Simulation summary

At the r2SCAN+U level, Cl₂Ni₃O₁₀Se₄ [C2/m] (at 300 K) shows a median lifetime (heat carriers) of 4.1 ps.